Computed values

- Li2SbNbO6 (R-3, #148): MACE-MPA-0 (machine-learned potential) mean atomic volume 11.0 A^3/atom
- MgZn5O6 (Cm), +1.6% biaxial strain in the (001) plane: HSE06@PBE calculated band gap Eg 2.72 eV